HgSO$_{4}$ (space group Pmn2$_{1}$) was studied in r2SCAN meta-GGA, where its high-frequency relative permittivity equals 3.58.